Computed values

Calculations on Be2PdBr6 (Pmna, #53) with optB86b-vdW yield a total magnetic moment per atom of 0.00 μB per atom.

With r²SCAN+rVV10, we obtain for NpPd2Sb (P4/mmm) a total magnetic moment per atom of 1.03 μB per atom.

With r²SCAN, we obtain for AgBI4 (I-4, #82) a total magnetic moment per atom of 0.00 μB per atom.

Calculations on CaMn3Ge (Pmma, #51) with r²SCAN yield a total magnetic moment per atom of 0.00 μB per atom.

With r²SCAN, we obtain for indium vanadate (I41/amd, #141) a total magnetic moment per atom of 0.00 μB per atom.

Calculations on Hf2V5Ni3 (P-3m1, #164) with r²SCAN yield a total magnetic moment per atom of 0.00 μB per atom.

With r²SCAN+U, we obtain for MgTi3V9O16 (R-3m, #166) a total magnetic moment per atom of 0.00 μB per atom.

Calculations on BaFe2GeSe6 (I222, #23) with r²SCAN yield a total magnetic moment per atom of 0.00 μB per atom.

Calculations on Y3CuO5 (P-1, #2) with r²SCAN yield a total magnetic moment per atom of 0.00 μB per atom.

Calculations on ZrCo4Cd (F-43m, #216) with r²SCAN yield a total magnetic moment per atom of 0.97 μB per atom.

Calculations on TiTaFe4Ge2 (P4/mmm, #123) with r²SCAN yield a total magnetic moment per atom of 0.00 μB per atom.

With r²SCAN+rVV10, we obtain for LaBiPdS5 (P21, #4) a total magnetic moment per atom of 0.00 μB per atom.

Calculations on CaAl2HfO6 (Pbca) with r²SCAN yield a total magnetic moment per atom of 0.00 μB per atom.

With r²SCAN+rVV10, we obtain for Y2ZnSe4 spinel a total magnetic moment per atom of 0.00 μB per atom.

With r²SCAN, we obtain for Be4HgZnP4 (P-4m2) a total magnetic moment per atom of 0.00 μB per atom.

With r²SCAN, we obtain for Ti4FeCoPd3Sn4 (P42mc, #105) (remark: the magnetic order is undecided) a total magnetic moment per atom of 0.18 μB per atom.

Calculations on Sc2TiSi (I-4, #82) with r²SCAN (remark: the magnetic order is undecided) yield a total magnetic moment per atom of 0.00 μB per atom.

Calculations on Sc3Si4Bi3 (P21/m, #11) with r²SCAN+rVV10 yield a total magnetic moment per atom of 0.00 μB per atom.

Calculations on Ni3Ga2Sb4 (I-42m) with r²SCAN+rVV10 yield a total magnetic moment per atom of 0.00 μB per atom.

With r²SCAN+rVV10, we obtain for GaNbWS5 (P3, #143) a total magnetic moment per atom of 0.00 μB per atom.

Calculations on InOsO4 (P21212, #18) with r²SCAN yield a total magnetic moment per atom of 0.00 μB per atom.

With r²SCAN+rVV10, we obtain for Ga5As4P (P63/mmc, #194) a total magnetic moment per atom of 0.00 μB per atom.

With r²SCAN, we obtain for Mn2ZrGa (Fm-3m, #225) a total magnetic moment per atom of 1.45 μB per atom.

Calculations on ZnAlAsTe (R3m, #160) with r²SCAN yield a total magnetic moment per atom of 0.00 μB per atom.